Computed values

PET-OMAD-S (machine-learned potential) run on Ca₄Sb₂N (space group I4/mmm) finished: bulk elastic modulus = 48 GPa